orthorhombic FeGeOS (Pca2₁) / DFT-r2SCAN / site moments (S) 0.00 μB